Formula	Space group	Case	Theory	Near-Fermi-level density of states (DOS, window half-width ≈ 0.4 eV) [states/eV per atom]
beta1-Ni$_{3}$Si	-	$\mathrm{Ir_{Si}}$ defect, on 1 of 8 sublattice sites	DFT (PBEsol)	0.889
BaYPt2P2	P-3m1	neutral Y vacancy, 24-atom cell	hybrid DFT (HSE06)	0.382
D019 MoIr$_{3}$	-	$\mathrm{Ta_{Mo}}$ defect, on 1 of 6 sublattice sites	WC	0.571
Y$_{3}$Ir$_{2}$NiAl$_{3}$	P31m	-	DFT (PBEsol)	0.624
YHf$_{2}$Rh$_{3}$	P4/mmm	neutral $\mathrm{V_{Rh}}$ defect (13-fold site), 24-site supercell	DFT (r2SCAN)	0.681
Ta$_{2}$BSe$_{2}$	-	$\mathrm{Te_{Se}}$ defect in a sheet, on 1 of 14 sublattice sites	hybrid DFT (HSE06)	0.270
Hf$_{3}$ZrS$_{5}$Te$_{3}$	P3m1	$\mathrm{Br_{Te}}$ defect (site 3 of 3), on 1 of 12 sublattice sites	DFT (LDA)	0.293
CaMgGa$_{2}$	P4/mmm	$\mathrm{Al_{Ga}}$ defect, on 1 of 16 sublattice sites	DFT (PBEsol)	0.336